{"formula": "Y3RuTl3Ge2", "sg": "P-62m", "xc": "v2-sregTM", "density of states within about 0.2 eV of the Fermi level [states/eV per atom]": 0.340}
{"formula": "WV4", "sg": "I4/m", "case": "fixed WCr4 cell", "xc": "GGA-PBEsol", "density of states within about 0.2 eV of the Fermi level [states/eV per atom]": 1.200}
{"formula": "Hf2RhAu3", "sg": "P4mm", "xc": "MS2", "density of states within about 0.2 eV of the Fermi level [states/eV per atom]": 0.444}
{"formula": "Ba2IrZnSe6", "sg": "Fm-3m", "xc": "SOGGA11", "density of states within about 0.2 eV of the Fermi level [states/eV per atom]": 1.438}
{"formula": "PdNiCuSn", "sg": "Pmmm", "case": "applied [001]–[010] shear of +1.2%", "xc": "HSE", "density of states within about 0.2 eV of the Fermi level [states/eV per atom]": 0.312, "mean Fermi velocity [10⁵ m/s]": 7.892, "energy relative to the unstrained cell [meV/atom]": 0.475, "shear stress [GPa]": 0.877}
{"formula": "CaIrO3", "sg": "P6322", "case": "+1.5% (0001) biaxial strain", "xc": "r²SCAN", "density of states within about 0.2 eV of the Fermi level [states/eV per atom]": 0.546, "mean in-plane stress, positive in tension [GPa]": 2.620}
{"formula": "SnC", "sg": "R-3m", "xc": "TPSS", "density of states within about 0.2 eV of the Fermi level [states/eV per atom]": 0.137}
{"formula": "Pb2CGe", "sg": "R3m", "case": "uniaxial ε_[0001] = +1.5%, ε⊥ = 0", "xc": "WC", "density of states within about 0.2 eV of the Fermi level [states/eV per atom]": 0.257, "mean Fermi velocity [10⁵ m/s]": 5.746}
{"formula": "Hf2N", "sg": "I41/amd", "case": "+2.4% uniaxial strain along [110], other dimensions held", "xc": "r²SCAN", "density of states within about 0.2 eV of the Fermi level [states/eV per atom]": 0.426, "energy relative to the unstrained cell [meV/atom]": 8.555, "uniaxial stress, positive in tension [GPa]": 7.369}
{"formula": "VSCl", "sg": "C2/m", "case": "uniaxial strain ε = -1.6% along [010]", "xc": "r²SCAN+D3(BJ)", "remark": "doubtful: the average over energy may be far from the value at the Fermi level itself, and can even change the other way", "density of states within about 0.2 eV of the Fermi level [states/eV per atom]": 0.609}
{"formula": "MgLa2CoO6", "sg": "R-3", "xc": "PBEsol+SOC", "density of states within about 0.2 eV of the Fermi level [states/eV per atom]": 0.557, "largest spin moment on one atom [μB]": 0.745, "largest orbital moment on one atom, in size [μB]": 0.072}
{"formula": "BaSn", "sg": "P63/mmc", "xc": "TPSS", "remark": "doubtful", "density of states within about 0.2 eV of the Fermi level [states/eV per atom]": 1.002, "mean Fermi velocity [10⁵ m/s]": 4.102}
{"formula": "Cd2SnCuO4", "sg": "Imm2", "xc": "rev-vdW-DF2", "density of states within about 0.2 eV of the Fermi level [states/eV per atom]": 0.275}
{"formula": "Hf2Ni2Au", "sg": "P4/mbm", "case": "-3% biaxial strain in the (100) plane", "xc": "GGA-PBEsol", "density of states within about 0.2 eV of the Fermi level [states/eV per atom]": 0.505, "energy relative to the unstrained cell [meV/atom]": 26.49, "mean in-plane stress, positive in tension [GPa]": -9.466}
{"formula": "GeMoSe3Te", "sg": "Pm", "xc": "SOGGA11", "density of states within about 0.2 eV of the Fermi level [states/eV per atom]": 0.467}
{"formula": "1T-TiS2", "xc": "rev-vdW-DF2", "density of states within about 0.2 eV of the Fermi level [states/eV per atom]": 0.187, "mean Fermi velocity [10⁵ m/s]": 2.866, "shear modulus (Hill average) [GPa]": 31.38, "Young's modulus (Hill average) [GPa]": 75.27, "elastic constant C11 [GPa]": 143.9, "elastic constant C12 [GPa]": 28.67}
{"formula": "Ti2PbN", "sg": "R-3m", "xc": "GGA-PBEsol", "density of states within about 0.2 eV of the Fermi level [states/eV per atom]": 0.570, "mean Fermi velocity [10⁵ m/s]": 4.485, "shear modulus (Hill average) [GPa]": 59.74, "Young's modulus (Hill average) [GPa]": 155.8, "elastic constant C11 [GPa]": 257.2, "elastic constant C12 [GPa]": 108.5}
{"formula": "CoNiSi2", "sg": "Pmc21", "case": "-1% (001) biaxial strain", "xc": "r²SCAN", "density of states within about 0.2 eV of the Fermi level [states/eV per atom]": 0.311, "energy relative to the unstrained cell [meV/atom]": 2.310, "mean in-plane stress, positive in tension [GPa]": -3.208}
{"formula": "MgTiH6", "sg": "R-3", "xc": "vdW-DF3-opt1", "density of states within about 0.2 eV of the Fermi level [states/eV per atom]": 0.253}
{"formula": "VTiTaGe3", "sg": "Imm2", "case": "under 15 GPa pressure", "xc": "r²SCAN", "density of states within about 0.2 eV of the Fermi level [states/eV per atom]": 0.664}
{"formula": "HfZr3Sb2P2", "sg": "P3m1", "xc": "HSE", "density of states within about 0.2 eV of the Fermi level [states/eV per atom]": 0.188}
{"formula": "Fe3Co3Ni4", "sg": "P3m1", "xc": "HSE12s", "density of states within about 0.2 eV of the Fermi level [states/eV per atom]": 0.283, "spin polarisation near the Fermi level [%]": -29.10, "largest spin moment on one atom [μB]": 3.232}
{"formula": "Ti5Co4Al", "sg": "P4/mmm", "xc": "r²SCAN", "remark": "doubtful: it relaxed to a cell whose proportions differ from the given one's by over 8%", "density of states within about 0.2 eV of the Fermi level [states/eV per atom]": 0.538, "spin polarisation near the Fermi level [%]": 62.00, "largest spin moment on one atom [μB]": 1.464}
{"formula": "Pt", "sg": "R-3m", "case": "-2% (0001) biaxial strain", "xc": "HSE", "density of states within about 0.2 eV of the Fermi level [states/eV per atom]": 0.961, "mean Fermi velocity [10⁵ m/s]": 6.616, "energy relative to the unstrained cell [meV/atom]": 20.09, "mean in-plane stress, positive in tension [GPa]": -11.58}